Computed values

PET-OMat-S (machine-learned potential) predicts that Mg2FeIr4Ge3 (space group P-4m2) has a G<sub>H</sub> of 23.10 GPa, an E<sub>VRH</sub> of 65.80 GPa, a C<sub>11</sub> of 148.6 GPa, a C<sub>12</sub> of 138.0 GPa, a C<sub>13</sub> of 131.2 GPa and a C<sub>33</sub> of 223.6 GPa.